Computed values

reaction HF* → F* + H* on Al-terminated θ-CuAl2(001) precovered with 10.9 F per nm², 1.46 nm² surface supercell by harmonic transition-state theory on r²SCAN+rVV10//rev-vdW-DF2 (remark: the same calculation in rev-vdW-DF2 missed its lab check on clean surfaces' barriers; the surface itself rearranges; the layer rearranges into a lower form than its reference; the layer has a lower arrangement that the search missed; the barrier may be too high, as the path starts above the reactants' lowest state; counts from the reactant's rearranged layer; the top may be too high, as its layer is in a higher form than the reactant's; the search may have missed a lower arrangement of the layer; may include a further rebuilding of the surface; the saddle is mainly another motion than the bond's breaking) => log10 of the rate constant of the forward reaction in s⁻¹ at 200 °C 1.4, log10 of the rate constant of the forward reaction in s⁻¹ at 300 °C 3.7, log10 of the rate constant of the forward reaction in s⁻¹ at 400 °C 5.4
the reaction Rh(cyclo[C(CH2)CHCHCHCH])* → Rh* + cyclo[C(CH2)CHCHCHCH]* on Rh(111) by harmonic transition-state theory on rev-vdW-DF2 (remark: this method missed its lab check on barriers; the saddle has no imaginary mode on a rigid slab) => log10 of the rate constant of the forward reaction in s⁻¹ at 200 °C 8.7, log10 of the rate constant of the forward reaction in s⁻¹ at 300 °C 9.5, log10 of the rate constant of the forward reaction in s⁻¹ at 400 °C 10.0, log10 k_b (s⁻¹ per site, unit coverages) at 300 °C 9.4
*CH3C(O)2CHC(CH3)O → *CH3C(O)2CHC(CH2)O + *H over Ru(10-11) by harmonic transition-state theory on rev-vdW-DF2 (remark: this method missed its lab check on barriers) => log10 of the rate constant of the forward reaction in s⁻¹ at 200 °C 11.3, log10 of the rate constant of the forward reaction in s⁻¹ at 300 °C 11.6, log10 of the rate constant of the forward reaction in s⁻¹ at 400 °C 11.9, log10 k_b (s⁻¹ per site, unit coverages) at 300 °C 6.4
CH2NH2(a) → CHNH2(a) + H(a) on the Si-terminated (111) face of TiSi2, Strukturbericht C54 by harmonic transition-state theory on r²SCAN+rVV10//rev-vdW-DF2 (remark: the same calculation in rev-vdW-DF2 missed its lab check on barriers) => log10 of the rate constant of the forward reaction in s⁻¹ at 200 °C 3.1, log10 of the rate constant of the forward reaction in s⁻¹ at 300 °C 4.8, log10 of the rate constant of the forward reaction in s⁻¹ at 400 °C 6.0, log10 k_b (s⁻¹ per site, unit coverages) at 300 °C 6.6
reaction Mo(acac)* + O* → Mo* + CH3C(O)2CHC(CH3)O* on Mo(321), acac: acetylacetonate by harmonic transition-state theory on optB88-vdW//rev-vdW-DF2 (remark: the same calculation in rev-vdW-DF2 missed its lab check on barriers; the barrier may be too low, as DFT didn't follow the whole path) => log₁₀(k_1/s⁻¹), forward step, per site with θ = 1 for each adsorbed reactant, T = 200 °C -15.8, log₁₀(k_1/s⁻¹), forward step, per site with θ = 1 for each adsorbed reactant, T = 300 °C -10.7, log₁₀(k_1/s⁻¹), forward step, per site with θ = 1 for each adsorbed reactant, T = 400 °C -7.2, log10 k_b (s⁻¹ per site, unit coverages) at 300 °C 0.3
reaction CNH2* → NH2* + C* on Si-terminated TiSi(210) (axes b < c < a) by harmonic transition-state theory on RPBE//rev-vdW-DF2 => log10 of the rate constant of the forward reaction in s⁻¹ at 200 °C -3.6, log10 of the rate constant of the forward reaction in s⁻¹ at 300 °C -0.5, log10 of the rate constant of the forward reaction in s⁻¹ at 400 °C 1.6
surface reaction CHNH_ads → CH_ads + NH_ads at the Si/Ti-terminated (0001) surface of Ti5Si3 by harmonic transition-state theory on RPBE//rev-vdW-DF2 (remark: its magnetic state may differ from rev-vdW-DF2's; the program warned about an electronic state) => log10 of the rate constant of the forward reaction in s⁻¹ at 200 °C 3.4, log10 of the rate constant of the forward reaction in s⁻¹ at 300 °C 5.2, log10 of the rate constant of the forward reaction in s⁻¹ at 400 °C 6.4
CH2OH* dissociation into HCHO* + H* on ScSi(010) (Sc/Si termination, c < a < b setting) by harmonic transition-state theory on RPBE//rev-vdW-DF2 => log10 of the rate constant of the forward reaction in s⁻¹ at 200 °C 6.0, log10 of the rate constant of the forward reaction in s⁻¹ at 300 °C 7.1, log10 of the rate constant of the forward reaction in s⁻¹ at 400 °C 7.9, log10 k_b (s⁻¹ per site, unit coverages) at 300 °C -0.2